breithauptite (NiSb) (P63/mmc) was studied in MACE-MPA-0 (machine-learned potential) (remark: without LO-TO splitting), where its highest optical phonon frequency at Γ equals 245 1/cm.

Within r2SCAN, C7 Nb1 Ta6 (R3̄m) (under 9 GPa pressure) is found to have a lattice constant a of 3.134 Å, a c of 53.73 Å, a density ρ of 13.76 g/cm³, a mean nearest-neighbour (NN) spacing of 2.213 Å, a shortest C nearest-neighbour distance of 2.203 Å and a longest C–neighbour distance in the first coordination sphere of 2.227 Å.

In2GaAlAs4 (Pmm2) was studied in PBEsol (remark: doubtful: the gap is so narrow that the bands may be crossed or inverted), where its calculated minimum vertical band gap equals 0.074 eV.

Cu4 O3 (I4₁/amd) ((001) in-plane biaxial strain of -3%) was studied in PBE, where its out-of-plane strain normal to (001) equals 3.114 %.